First-principles data

With rev-vdW-DF2, we obtain for RhO(CH2CHCH2) adsorbed on the Rh(111) surface a net charge of the adsorbed species by Bader analysis of -0.42 e, an adsorbate-induced work function change, one adsorbate per 1.01 nm² of -0.67 eV and a highest harmonic wavenumber of the adsorbate of 3107 cm-1.
Calculations on HI(ads) on O-precovered Ru(0001) with an O areal density of 11.8 × 10^14 cm⁻² (surface cell area 1.02 nm²) with rev-vdW-DF2 yield a net charge of the adsorbed species by Bader analysis of 0.28 e, a ΔWF on adsorption of -0.79 eV and a highest harmonic wavenumber of the adsorbate of 2027 cm-1.
Calculations on SiMe3(OH) adsorbed on bare α-Al2O3(0001) (intact molecule, surface coverage 0.73 nm^-2) with r2SCAN+rVV10 (remark: at best metastable, as a reacted form is lower in r2SCAN+rVV10) yield a net charge of the adsorbed species by Bader partitioning of 0.01 e and a vacuum energy level shift on adsorption of -0.74 eV.
With r2SCAN+rVV10, we obtain for atomic Cl adsorbed on hydroxylated monoclinic HfO2(-111), with 2.3 terminal OH, 2.3 bridging OH and 2.3 H2O per nm² (adsorbate density 0.76 nm^-2) a net charge of the adsorbed species by Bader partitioning of -0.48 e, a vacuum energy level shift on adsorption of 0.21 eV and an absolute Hirshfeld spin moment of the adsorbate of 0.34 Bohr magnetons.
Calculations on Ti(N(CH3)2)Cp adsorbed on N/Ti-terminated TiN(100) with rev-vdW-DF2 yield a net charge of the adsorbed species by Bader analysis of 0.04 e, an adsorbate-induced work function change, one adsorbate per 1.07 nm² of -0.02 eV and a highest harmonic wavenumber of the adsorbate of 3150 cm-1.
Calculations on SiCl_ad on the Si termination of tetragonal MoSi2(112) already bearing O adatoms at an areal density of 14.5 nm⁻² (surface cell area 1.24 nm²) with rev-vdW-DF2 (remark: the surface itself rearranges; the layer rearranges into a higher form than its reference, and a lower one may exist; the layer has a lower arrangement that the search missed; may include a further rebuilding of the surface) yield a net charge of the adsorbed species by Bader analysis of 0.11 e, a ΔWF on adsorption of -0.14 eV and a highest harmonic wavenumber of the adsorbate of 483 cm-1.
Calculations on (3-dimethylaminopropyl)dimethylindium adsorbed on hydroxylated wurtzite ZnO(10-10), with 3.0 terminal OH, 3.0 bridging OH and 3.0 H2O per nm² (intact molecule, surface coverage 0.75 nm^-2) with r2SCAN+rVV10 yield a net charge of the adsorbed species by Bader partitioning of 0.01 e and a vacuum energy level shift on adsorption of -0.34 eV.
With r2SCAN+rVV10, we obtain for MeOH adsorbed on amorphous SiO2 with 2.1 OSiMe3 and 2.1 OH per nm² (intact molecule, surface coverage 0.69 nm^-2) (remark: distant slab atoms move, so it may depend on the cell's size; one small patch, and a learned potential made the glass; the surface is metastable, as it has a lower form) a net charge of the adsorbed species by Bader partitioning of 0.02 e and a vacuum energy level shift on adsorption of -0.13 eV.
Calculations on atomic O adsorbed on Ir(111), with a quarter layer of O in fcc hollows (2×2) (coverage 0.98 per nm²) with r2SCAN+rVV10 yield a net charge of the adsorbed species by Bader partitioning of -0.78 e, an adsorbate-induced work-function shift, Δφ of 0.11 eV and an absolute Hirshfeld spin moment of the adsorbate of 0.00 Bohr magnetons.
With rev-vdW-DF2, we obtain for OBO adsorbed on the Mo(321) surface a net charge of the adsorbed species by Bader analysis of -1.39 e, an adsorbate-induced work function change, one adsorbate per 1.11 nm² of 0.22 eV and a highest harmonic wavenumber of the adsorbate of 1172 cm-1.
With r2SCAN+rVV10, we obtain for H2S on the AlN(10-10) surface, terminated by F on the outermost Al and H on the outermost N, one per atom (intact molecule, surface coverage 1.08 nm^-2) a net charge of the adsorbed species by Bader partitioning of 0.05 e and a vacuum energy level shift on adsorption of -0.21 eV.
With rev-vdW-DF2, we obtain for CHCCH/NiSi(111) with mixed Ni/Si termination a net charge of the adsorbed species by Bader analysis of -2.53 e, an adsorbate-induced work function change, one adsorbate per 1.16 nm² of -0.31 eV and a highest harmonic wavenumber of the adsorbate of 3050 cm-1.
Calculations on AlHMe2 adsorbed on bare W(110) (intact molecule, surface coverage 0.88 nm^-2) with r2SCAN+rVV10 (remark: at best metastable, as a reacted form is lower in r2SCAN+rVV10) yield a net charge of the adsorbed species by Bader partitioning of 0.02 e and an adsorbate-induced work-function shift, Δφ of -0.36 eV.
Calculations on HNMe2 adsorbed on Si(111), with one CH3 on each top Si atom (intact molecule, surface coverage 0.87 nm^-2) with r2SCAN+rVV10 yield a net charge of the adsorbed species by Bader partitioning of 0.01 e and a vacuum energy level shift on adsorption of -0.33 eV.
Calculations on tBuNH2 adsorbed on bare Co(0001) (intact molecule, surface coverage 1.19 nm^-2) with r2SCAN+rVV10 yield a net charge of the adsorbed species by Bader partitioning of 0.06 e, an adsorbate-induced work-function shift, Δφ of -1.46 eV and an absolute Hirshfeld spin moment of the adsorbate of 0.05 Bohr magnetons.
With r2SCAN+rVV10, we obtain for BF3 on hydroxylated rutile SnO2 (110) with 4.7 on-top OH and 4.7 bridging OH groups per nm² (intact molecule, surface coverage 0.78 nm^-2) (remark: a bond of the surface opens) a net charge of the adsorbed species by Bader partitioning of -0.07 e and a vacuum energy level shift on adsorption of 0.46 eV.